Calculated properties

1. BN (space group F-43m, #216), B-site vacancy (V_B), overall spin moment 2 μB when the defect charge is -1, 1 μB when it is -2: HISS (remark: this method missed its lab check) (−/2−) defect level above the top of the valence band 3.22 eV, (−/2−) defect level below the bottom of the conduction band 3.43 eV
2. cubic GaP, Bi substitutional on Ga (Bi_Ga): G0W0@r2SCAN + r2SCAN relaxation energies (remark: spin-orbit coupling matters here, and is left out; not converged with the cell's size; not checked against measurements) (2+/+) defect level above the top of the valence band 0.48 eV, (+/0) defect level above the top of the valence band 1.09 eV